## monoclinic HfO$_2$, Ca–Cu complex (Ca$_\text{Hf}$–Cu$_\text{i}$), charge +2, spin 1/2, about C1 symmetry, nucleus: Hf with 7 O at 2.07 to 2.18 Å, 2.07 Å from the atom with the most spin
PBEsol on HSE06 geometries results
remark: the isotropic part lacks core polarization
¹⁷⁷Hf isotropic hyperfine parameter a$_{iso}$: -16.6 MHz
¹⁷⁷Hf anisotropic hyperfine parameter b (A∥ = a + 2b): 0.57 MHz